Simulation summary

With DFT-PBE, we obtain for rhombohedral KNaBi2O6 (space group R3, no. 146) (remark: doubtful: the result may have an error that comes from the set-up or the analysis) an average distance from the Bi site to the atoms in its nearest-neighbour shell of 2.145 Å.